Simulation summary

With r2SCAN-D4//ωB97X-D3(BJ), we obtain for the reactant complex (RC) of the protolysis MoOCl$_{4}$(g) + PH$_{3}$(g) → MoO(PH$_{2}$)Cl$_{3}$(g) + HCl(g) (singlet) (remark: not checked against measurements) a ΔH_298 with respect to the isolated reactants of -32.4 kJ mol⁻¹.
With DFT (r2SCAN), we obtain for Bi_Ta in a-TaB$_{2}$ (mean over sites) (remark: a learned potential made the glass) a Bader effective charge of Bi, positive for electron loss of 0.58 e, a volume enclosed by the zero-flux surfaces around Bi of 17.8 Å^3, a local magnetic moment of Bi of 0 μ_B and a separation of the bismuth atom from its closest neighbor of 2.47 Å.
Calculations on a cluster of 4 Fe atoms on the bare GaN(10$\bar{1}$0) surface (lowest form found, unreacted with the surface) with HSE06+D3(BJ)//r2SCAN+rVV10 (remark: the same calculation in r2SCAN+rVV10 missed its lab check; the intact adatom is only metastable; rests on an intact structure that is metastable against reacting with the surface; the flat form isn't level) yield an island binding energy per atom with respect to well-separated adatoms (> 0 if bound) of 0.26 eV.
Calculations on a Cl atom (bonded to 3 Cu of the surface; one of 2 alike) of the adsorbed product of the step WCl4* → WCl3* + Cl* (earlier: WCl5 dissociates at its bond to Cl) on pristine copper (111) substrate (coverage 1.14 per nm²) with r2SCAN ΔSCF on r2SCAN+rVV10 geometries (remark: not checked against measurements; the product may have lower forms) yield a BE(Cl 2p3/2) + Φ(adsorbate-free surface) − BE(Cl 2p3/2, Cl bonded to H in HCl gas) of -4.27 eV, a Cl 2p3/2 BE shift, initial-state part (adsorbate-free surface WF added, reference: Cl bonded to H in gas-phase HCl) of 0.08 eV and a Cl 2p3/2 BE shift due to final-state effects, referenced to Cl bound to H in HCl vapor (WF of the adsorbate-free surface added to the BE) of -4.35 eV.
With DFT (r2SCAN), we obtain for Fe on Ga's site at the Ga core of the perfect 60° dislocation in GaAs (F-43m) (Burgers vector 1/2⟨110⟩, line along ⟨110⟩, glide plane (111), core structure: glide set, with a 5/7 ring and a single period, one defect per 16.0 Å of line) a shortest interatomic distance to Fe at the core in charge state -1 of 2.45 Å, a Loewdin partial charge of the iron atom at the dislocation core, for overall defect charge -1 of 0.96 e, a m$_{Hirshfeld}$(Fe) at the dislocation core, q = -1 of 3.39 μ_B, a core-centre distance of the minimum-energy site, charge -1 of 3.1 Å and an excess Voronoi volume of its most stable site in the clean dislocation core, for charge state -1 of 8.7 %.
Calculations on the band of the scissor of CH2 bonded to C and N (mixed with the antisymmetric deformation of CH3 bonded to C; 2 modes per cell) at the reacting site before the step O-H* + O-SiH2(NEt2)* → (O)2SiH2* + HNEt2 (earlier: SiH2(NEt2)2 binds at O-H and loses NEt2 as HNEt2) on a-InGaZnO$_{4}$ terminated by OH at an areal density of 6.9 nm⁻² (1.2 nm² cell) with r2SCAN+rVV10 (remark: one small patch, and a learned potential made the glass) yield an assigned motion's contribution to the vibrational band of 62 %.
With DFT-PBEsol, we obtain for Ta solute at the Σ5 (310)[001] STGB in bcc W (1.26 solute atoms per nm²) (remark: the same calculation in r2SCAN missed its lab check) an impurity segregation energy at its preferred segregation site, relative to its preferred site in bulk tungsten (negative if bound) of -0.12 eV.
Calculations on substitutional O on the C site next to substitutional Al on the Si site in 4H-SiC (in its lowest form at each charge) with hybrid DFT (HSE06) (remark: not checked against measurements) yield a relaxation volume in charge state 0 of 4.3 Å^3, a slope of the defect formation energy versus biaxial strain in the (001) plane (tensile positive) for charge state 0 of -144 meV/%, a dE_f/dε for uniaxial stress ∥ [100] (ε > 0 in tension, q = 0, min. over orientations) of -110 meV/% and a strain derivative of the defect formation energy for uniaxial stress along [100] (tensile strain positive), charge state 0, maximum over defect orientations of 0 meV/%.
With PBEsol on HSE06 geometries, we obtain for substitutional Y on the Zr site next to substitutional C on the O site in monoclinic ZrO$_{2}$ (P2$_{1}$/c) (charge 0, spin 1/2, on the O site with 3 Zr at a mean 2.09 Å, about C1 symmetry, nucleus: C with 1 O at 1.44 Å, 2 Zr at 2.15 to 2.25 Å and 1 Y at 2.87 Å, part of the defect and with the most spin) a ¹³C isotropic hyperfine parameter a$_{iso}$ of 54.4 MHz, an anisotropic ¹³C HFC A$_{aniso}$ (A∥ = A$_{iso}$ + 2A_aniso) of 55.3 MHz and a spin density integrated over the atom's Voronoi cell of 0.633 electrons.
With HSE06 on r2SCAN geometries, we obtain for an O atom (bonded to 4 In at 2.10 to 2.27 Å) in amorphous In-Zn oxide (In:Zn = 2:1) (defect-free, quenched sample 6) (remark: such values missed their lab check; a learned potential made the glass) a ¹⁷O quadrupolar coupling constant C_Q of -2.08 MHz.
With rev-vdW-DF2, we obtain for the decomposition of Co(CH$_{2}$CHCH$_{2}$)(CO)$_{3}$* to Co(CH$_{2}$CHCH)(CO)$_{3}$* + H* over Co/Si-terminated CoSi(100) in the presence of preadsorbed atomic iodine (5.1 atoms/nm²) (1.56 nm² cell) a r(C···H) of the scissile bond in the transition structure of 1.47 Å, a magnitude of the imaginary frequency at the transition state in the rigid-slab approximation of 442 cm⁻¹, a net QTAIM charge on the adsorbate in the transition state of -0.52 e and a ZPVE correction to the forward barrier height of -0.13 eV.
With HSE06 on r2SCAN+rVV10 geometries, we obtain for anatase TiO2 with 2 Al for Ti and 1 Mo for Ti in 16 formula units (lowest arrangement found, stress-free) (remark: the same calculation in r2SCAN+rVV10 missed its lab check; these methods wrongly put other TiO2 phases below rutile) a total energy referenced to the rutile polymorph of -57.6 meV per formula unit.